formula, symmetry, case, method, remark, result
In-Zn-O in the amorphous phase (In:Zn at. ratio 1:5), -, "Zn atom (neighbours O at 1.92, 1.95, 1.97 and 2.13 Å; nearest metal Zn at 2.94 Å; 2.45 Å from the defect) at interstitial H (charge +1; as a hydroxyl; nearest metals Zn at 2.4 Å, Zn at 2.4 Å, Zn at 2.5 Å, Zn at 2.8 Å and Zn at 2.8 Å)", LAK on r²SCAN geometries, such values missed their lab check; a learned potential made the glass, QCC C_Q for Zn-67 -21.2 MHz; quadrupolar asymmetry 0.69
"rearranged form of fluorinated monoclinic HfO2(-111), with F, then modified (O replaced by 2 F: 1.5 per nm²)", -, "recoil ejection of HfF5 from the surface, kick away from the surface along its normal, on HfF5 as a whole incl. bridging ligands, 2 Hf-O, 1 Hf-F and 5 F-Hf anchoring bonds, Hf 3.77 Å below the topmost atom, 1.31 nm² cell, 0 K", RPBE on r²SCAN geometries, not checked against measurements, "E_removal (neutral HfF5 to infinite separation, unrelaxed) 11.76 eV"
B2Nb, No. 191, tin dopant on a niobium site, RPBE on r²SCAN geometries, not checked against measurements, "defect formation energy of dissolved Sn, chemical potentials fixed by bulk Sn and bulk Nb 6.67 eV"
InP, No. 216, "periodically ordered alloy containing 1 Si_In per 8 In lattice sites, F-43m In7SiP8 cell, zero net charge, (111)[11-2] shear deformation with all other strains free to relax", r2SCAN meta-GGA, -, relative change in shear-plane spacing at 38.5% shear strain -2.3 %; relative change in shear-plane spacing at 39.4% shear strain -2.4 %
diamond cubic Si, -, "gallium–manganese defect pair (Ga_Si–Mn_i), charge 0, spin 2, about Cs symmetry, nucleus: Mn with 9 Si at 2.45 to 2.80 Å and 1 Ga at 2.49 Å, part of the defect and with the most spin", HSE06 hybrid DFT, -, integrated spin magnetization in the atom's Voronoi volume 3.889 electrons; s-projected spin magnetization within the atom's PAW sphere 0.025 electrons; local p-channel spin population (PAW-sphere projection) 0.026 electrons; integrated d spin density inside the atomic PAW sphere 3.741 electrons
AlN(10-10) passivated with one NH2 group on every outermost Al and one H atom on every outermost N, -, "band of the bend of NH bonded to three Al (the highest in wavenumber of 4 such; one mode per cell) at the reacting site before the step N-H* + N-Hf(NH2)3* → (N)2Hf(NH2)2* + NH3 (earlier: HfCl4 binds at N-H and loses Cl as HCl, then NH3 replaces the grafted group's Cl with NH2, releasing HCl (three times)), cell area 0.9 nm²", GGA-PBEsol, another conformer than in r2SCAN+rVV10, ν̃_harm 1081 cm-1
Ti5Si3, P63/mcm, "Ge migration by the vacancy mechanism, starting from Ge on Ti's site and a vacancy of Ti, whose lowest pair has Ge moved to Si's site", PBEsol on r²SCAN geometries, not checked against measurements; the host rearranges differently round the pair and the lone vacancy, "vacancy–solute binding energy, positive for attraction 0.37 eV"
α-quartz SiO2(0001) with 9.7 F per nm², -, "etch step (*O)SiF3 + H(g) → *O• + SiHF3(g) (H• breaking the last Si-O back bond, from the Si side; once the site has reacted with 1 HF), 1.44 nm² cell", r²SCAN+rVV10, one edge is a state of the slab's back, "calculated thin-slab bandgap (before the etch step, surface states included) 6.56 eV; calculated Eg of the thin slab at the TS, surface states included 0.28 eV; calculated E_LUMO − E_HOMO of the reacted thin slab (surface states counted, any gas product removed) 1.94 eV"
Si3H8* → SiH3SiHSiH3* + H* on the Si-terminated tetragonal WSi2(112) surface with 4.0 N(CH3)2/nm² preadsorbed, -, surface cell area 1.24 nm², r²SCAN+rVV10//rev-vdW-DF2, not checked against measurements, ΔrE for separately adsorbed species -0.43 eV
a Si dangling bond (backed by three O) near the interface of SiO2 on Si0.5Ge0.5(001) strained to Si, -, "3.6 Å into the amorphous SiO2 from interface 2, total charge 0, reaction: Si-H + H′2 → Si-H′ + HH′", RPBE + transition-state theory with a kT/h prefactor, one path at one site in one model; an end point may not be fully relaxed; the same calculation in HSE06 missed its lab check, log10 of the forward rate constant (s⁻¹) from the ZPE-corrected barrier at 125 °C -14.5; log10 of the forward rate constant (s⁻¹) from the ZPE-corrected barrier at 400 °C -3.1
amorphous InGaZnO4 network, -, "reaction In-O + NH3 → In-NH2 + H-O of one molecule with one In-O bond, one site picked for a low TS, d(In–O) = 2.12 Å, CN(attacked In) = 6 O, CN(leaving O) = 1 Zn + 2 In, angles to the bond at O = 116°, 138°", transition-state theory on r²SCAN+rVV10, not checked against measurements; a learned potential made the glass; other bonds change too; the search is unsure in glasses with a metal; no tunnelling or back reaction, log10 of the number of reactions per bond per second at 400 °C when equilibrated with the gas at 1 bar -1.0; log10 of the number of reactions per bond per second at 900 °C when equilibrated with the gas at 1 bar 1.4
hexagonal La2O3(0001) hydroxylated to 10.0 OH groups/nm², -, "surface O atom (bonded to 2 La, and to Si of the adsorbate; 0.1 Å above the adsorbate-free surface's top heavy atom) beside reacted SiCl4 (split into Cl3Si (on O) and Cl (on La)), areal coverage of 0.83 per square nanometer", r²SCAN ΔSCF on r²SCAN+rVV10 geometries, "its lab check passed, but had no case like this; one of several forms of this termination; the surface is metastable, as it has a lower form; other products may be lower; a little less sure, as it converged slowly", "O 1s binding energy (referenced to the vacuum level of the adsorbate-free surface, calibrated to one measured line) 534.27 eV"